DFT results

Crystal & Symmetry & System & Method & Frequency below which heat is carried in 100 nm grains (50%) [cm-1] & Frequency below which heat is carried in 100 nm grains (90%) [cm-1] \\
\hline
Mg2FeAsO6 & R3, #146 & at a temperature of 600 K & r²SCAN+U & 116 & 255 \\
MgFeP2O7 & P-1 & at 600 K & r²SCAN+U & 78 & 340 \\
ZnPtTeO6 & P42nm & at 600 K & DFT-r2SCAN & 94 & 214 \\
hexagonal LaBr3 & - & at a temperature of 300 K & r²SCAN+rVV10 & 50 & 121 \\
PdPt4S8 & R-3m & at 300 K & DFT-r2SCAN & 56 & 206 \\
Sr3Ag2Fe2O5Se2 & I4/mmm & at 300 K & DFT-r2SCAN & 177 & 383 \\
MgAl2VO6 & P1, #1 & at a temperature of 600 K & r²SCAN+U & 136 & 354 \\
Ba2ZnAs2 & Cmc21, #36 & at a temperature of 600 K & r²SCAN+rVV10 & 42 & 110 \\